First-principles data

| Formula | Space group | Method | Optical dielectric constant calculated with r2SCAN | observed |
|---|---|---|---|---|
| Al2N4SiZn | P2_1 | r2SCAN | 4.50 | - |
| beryllium diphosphide | I4_1/a | r2SCAN | 9.16 | - |
| Be2BrCl2CsI3Li | P1 | r2SCAN | 3.14 | - |
| M-YTaO4 | C2/c | r2SCAN | 4.29 | - |
| cinnabar-type HgSe | P3221 | r2SCAN | 9.48 | HgSe (F-43m): electronic permittivity 12 |
| B4F34GeMg3Sb4 | R-3 | r2SCAN | 2.26 | - |
| MoO9Te3 | P31c | r2SCAN | 5.55 | - |
| beryllium iodide | Pna2_1 | r2SCAN | 3.89 | - |